DFT results

Compound; System; Functional; Remark; Infrared intensity per cell for polarization perpendicular to the surface [km/mol]
Q³ α-cristobalite SiO2(101) surface (4.9 SiOH nm⁻²); "band of the O-H stretch of hydrogen-bonded OH bonded to Ge (the lower in wavenumber of 2 such; one mode per cell) at the reacting site after the step Ge-O-H* + Hf(NMe2)4 → Ge-O-Hf(NMe2)3* + HNMe2 (earlier: GeCl4 binds at O-H and loses Cl as HCl, then H2O replaces the grafted group's Cl with OH, releasing HCl (three times)), cell area 1.6 nm²"; GGA-PBEsol; "not checked against measurements; the product may have lower forms"; 360